First-principles data

MnCoSeO6 (space group C2/c, #15) by r2SCAN+U → mean phonon frequency (Co) 366 cm-1, mean phonon frequency (Mn) 243 cm-1, mean phonon frequency (Se) 318 cm-1, mean phonon frequency (O) 504 cm-1
potassium nickel phosphide K2NiP2 (space group Cmcm, #63) by r2SCAN → mean phonon frequency (K) 110 cm-1, mean phonon frequency (Ni) 172 cm-1, mean phonon frequency (P) 250 cm-1
Ba2MgBiSb (space group Cmc21) by r2SCAN+rVV10 → mean phonon frequency (Ba) 79 cm-1, mean phonon frequency (Mg) 193 cm-1, mean phonon frequency (Bi) 69 cm-1, mean phonon frequency (Sb) 95 cm-1
CH10AlFN2O6P2 (space group Cmcm, #63) by r2SCAN+rVV10 → mean phonon frequency (F) 331 cm-1
RbBrO4 (space group Pnma, #62) by r2SCAN → mean phonon frequency (Rb) 72 cm-1, mean phonon frequency (Br) 326 cm-1, mean phonon frequency (O) 406 cm-1
A15 Nb3Te by r2SCAN → mean phonon frequency (Nb) 177 cm-1, mean phonon frequency (Te) 146 cm-1
calcium tin fluoride CaSnF6 (space group R-3, #148) by r2SCAN → mean phonon frequency (Ca) 237 cm-1, mean phonon frequency (Sn) 223 cm-1, mean phonon frequency (F) 283 cm-1
lanthanum cobalt silicide LaCoSi3 (space group I4mm, #107) by r2SCAN → mean phonon frequency (La) 125 cm-1, mean phonon frequency (Co) 227 cm-1, mean phonon frequency (Si) 264 cm-1